| Crystal | Space group | Case | Method | Remark | Result |
|---|---|---|---|---|---|
| F-bearing amorphous Al2O3, rearranged | - | one impact of a neutral 15 eV Ar atom, incidence angle 0° from the normal, aiming point displaced 0.1 Å from the centre of the widest gap between the outermost atoms, closest approach of the incident line 0.39 Å to Al 1.4 Å down and 1.55 Å to O 0.9 Å down from the top, substrate temperature 0 K, depths taken below the uppermost host atom, with negative values above it | r2SCAN molecular dynamics | one trajectory, not a mean; a learned potential made the glass | distance from the impinging particle to its closest neighbor after 1.3 fs of simulation time 3.72 Å; distance from the impinging particle to its closest neighbor after 8.9 fs of simulation time 3.14 Å; distance from the impinging particle to its closest neighbor after 16.6 fs of simulation time 2.58 Å; distance from the impinging particle to its closest neighbor after 24.5 fs of simulation time 1.95 Å; distance from the impinging particle to its closest neighbor after 32.4 fs of simulation time 1.63 Å; distance from the impinging particle to its closest neighbor after 44.8 fs of simulation time 2.12 Å |
| ScAl3 | Pm-3m, No. 221 | vacancy-assisted calcium migration, substituting for Al, as a complex with a vacant Al site | r²SCAN | - | q_Bader(Ca) at the transition state 1.10 e; magnetic moment of Ca at the transition state 0 μB; relaxation volume ΔV_rel at the transition state 20.2 Å³; shortest Ca-Al interatomic distance at the saddle point 2.96 Å; shortest Ca-Sc interatomic distance at the saddle point 2.98 Å |
| 4H-SiC | - | complex of a chlorine-on-carbon substitution and a vanadium-on-silicon substitution, on the quasi-cubic site of C and the quasi-cubic site of Si, net spin 2 μB at charge +2 and 3 μB at charge +1 | HISS | the spin is unsure; this method missed its lab check | ε(2+/1+) − Ev 2.59 eV; Ec − ε(2+/1+) 1.09 eV |
| amorphous In2O3 | - | In atom (bonded to 6 O; 3.72 Å from the defect) at an O vacancy with one H 2.6 Å away (charge -1; as H on metal; the missing O was bonded to 4 In; the metals nearest to the vacant site are In at 1.8 Å, In at 2.1 Å, In at 2.3 Å, In at 3.0 Å and In at 3.9 Å) | LAK on r2SCAN geometries | such values missed their lab check, which had only other elements; a learned potential made the glass; it may ionize in a larger cell; metals trap two of the electrons, and in HSE06 such forms are almost never as stable as charge +1 | ¹¹⁵In NMR quadrupolar coupling parameter C_Q 200 MHz |
| hexagonal La2O3 | P-3m1, No. 164 | (N_O + Zr_La) complex, charge -2, on the O site with 6 La at 2.73 Å, atom: N with 1 Zr at 2.09 Å and 5 La at 2.69 to 3.25 Å, part of the defect | r²SCAN | - | net Bader charge on N in the ground state -1.80 e |
| WS2 | - | recoiling W atom, 2H phase, S coordination 6, 150 atoms, 0 K, r2SCAN+rVV10 a and c, Miller-Bravais recoil direction [1 -0.71 -0.29 -0.73], 24° from the nearest bond, impact parameter 1.0 Å relative to the S atom 2.2 Å ahead | r2SCAN molecular dynamics | not checked against measurements; from the kinematics of one head-on collision with a free atom | minimum incident H ion energy to transfer the threshold displacement energy (any surviving defect) 830 eV; minimum incident He ion energy to transfer the threshold displacement energy (any surviving defect) 216 eV; minimum incident B ion energy to transfer the threshold displacement energy (any surviving defect) 85.8 eV; minimum incident F ion energy to transfer the threshold displacement energy (any surviving defect) 53.0 eV; minimum incident Ar ion energy to transfer the threshold displacement energy (any surviving defect) 30.7 eV; minimum incident As ion energy to transfer the threshold displacement energy (any surviving defect) 21.9 eV |
| Ni(CH2CHCH2)2* → Ni(CH2CHCH2)(CH2CHCH)* + H* on Cl-precovered Ni/Si-terminated NiSi(111) (5.2 Cl/nm²) | - | surface cell area 1.16 nm² | harmonic transition-state theory on r2SCAN+rVV10//rev-vdW-DF2 | the same calculation in rev-vdW-DF2 missed its lab check on clean surfaces' barriers; the layer rearranges into a higher form than its reference, and a lower one may exist; the barrier may be too high, as the path starts above the reactants' lowest state; the search may have missed a lower arrangement of the layer; may be too fast, as any rise to the separated fragments isn't counted | log10 k_fwd (s⁻¹) at 200 °C 0.4; log10 k_fwd (s⁻¹) at 300 °C 2.4; log10 k_fwd (s⁻¹) at 400 °C 3.9 |
| bare Rh(111) | - | ordered monolayer of the phosphonic acid C2H7O3P (R-PO(OH)2 → RPO3H* + ½ H2, R = ethyl), 3.22 molecules per nm², 1 per cell | rev-vdW-DF2 | not checked against measurements | per-molecule reaction energy ΔEr (from the uncoated surface and gaseous reactant, ΔEr < 0 favorable) -1.60 eV; area-normalised energy of reaction between the uncoated substrate and the vapour (negative when exothermic) -5.1 eV/nm²; substrate workfunction (WF) before SAM deposition 5.46 eV |
| solid Zr(C12H28N2Si2)2 (C12H28N2Si2 has SMILES C[Si](C)(C)[N-]C1CCCCC1[N-][Si](C)(C)C) | - | molecules packed in space group P31, Z(primitive) = 3 | rev-vdW-DF2 | - | volumetric mass density 1.192 g/cm3; lattice constant a 10.252 Å; lattice constant c 27.753 Å |
| a single Ru adatom on monolayer 1T-PtS2 | - | - | r2SCAN+rVV10 | a lower site may have been missed; the adatom is metastable, as it's lower once it enters or rearranges the surface; functionals disagree on its spin | nearest-neighbour distance to S at the preferred adsorption site 2.11 Å; Δz from the clean surface's topmost atom, at the most stable binding site 0.53 Å; q_Bader at the most stable adsorption site 0.62 e; unsigned Hirshfeld spin moment of the adatom in its ground-state adsorption site 1.53 μB |
| amorphous phase of In-Ga-Zn-O with 3:1:1 cation stoichiometry | - | In atom (bonded to 6 O; 3.59 Å from the defect) at an O vacancy holding one H (charge +1; as H on metal; the missing O was bonded to 2 In and 1 Ga; nearest metals Ga at 1.8 Å, In at 2.1 Å, In at 2.6 Å, In at 3.2 Å and In at 3.7 Å) | r²SCAN | such values missed their lab check, which had only other elements; a learned potential made the glass | ¹¹⁵In NMR quadrupolar coupling parameter C_Q -78 MHz; EFG asymmetry parameter η 0.86 |
| hydroxylated α-cristobalite SiO2(101) (single silanols, 4.9 OH/nm²) | - | band of the O-H stretch of weakly hydrogen-bonded OH bonded to Si (the lower in wavenumber of 2 such; one mode per cell) at the reacting site before the step O-SiMe3* + SiCl4 → O-SiCl3* + SiMe3Cl (earlier: SiMe3(NMe2) binds at O-H and loses NMe2 as HNMe2), cell area 1.6 nm² | GGA-PBEsol | such values missed their lab check in r2SCAN+rVV10 | harmonic vibrational frequency 3506 cm-1 |
| the reaction 3/2 Al(C2H5)3(g) + IrCl(CO)3(g) → IrAl(s) + 1/2 Al(C2H5)Cl2(g) + 2 C2H4(g) + 2 C2H6(g) + 3 CO(g) | - | - | rev-vdW-DF2 | this method missed its lab check, putting depositions too far uphill | electronic contribution to the reaction energy -0.77 eV; reaction free energy at 200 °C with each gas at 1 bar -4.05 eV; reaction free energy at 300 °C with each gas at 1 bar -4.68 eV; reaction free energy at 400 °C with each gas at 1 bar -5.30 eV |
| SiOₓ glass (x = 1.5, simulated as Si44O66) | - | reaction Si-O + H2 → Si-H + H-O of one molecule with one Si-O bond, one bond chosen as representative, 1.6 Å long, coordination 4 O at the attacked Si and 2 Si at the leaving O, angle at that O 156° | r2SCAN on r2SCAN+rVV10 geometries | not checked against measurements; the glass is a bond-switching model | reactant complex energy with respect to the isolated molecule and the empty glass 0.30 eV |
| MgO | Fm-3m | Ga on Mg's site next to interstitial H, charge +1, spin 1/2, about C4v symmetry, nucleus: O with 1 Ga at 1.85 Å and 5 Mg at 2.11 to 2.17 Å, 3.55 Å from the atom with the most spin | r2SCAN on HSE06 geometries | this charge is never the stable one | ¹⁷O CQ -2.84 MHz; net unpaired spin inside the atomic Voronoi polyhedron 0.004 electrons |
| hydroxylated wurtzite ZnO(0001) (5.6 bridging OH/nm²) | - | surface O atom (bonded to H and 2 Zn; accepting an H bond from O; 0.1 Å above the adsorbate-free surface's top heavy atom; one of 2 alike) beside intact adsorbed Hf(NMe2)4, adsorbate coverage of 0.92 per nm² | r2SCAN ΔSCF on r2SCAN+rVV10 geometries | its lab check passed, but had no case like this; the slab has an unscreened polarization field; the slab's own field lowers the top's lines by roughly 0.2 eV against the substrate's; a bond of the surface opens | O 1s core ionization energy (relative to the vacuum level of the surface with no adsorbate, calibrated using one experimental peak) 534.13 eV; XPS chemical shift of O 1s from the substrate component 0.86 eV; O 1s BE shift from the substrate line (initial-state part only) -0.05 eV |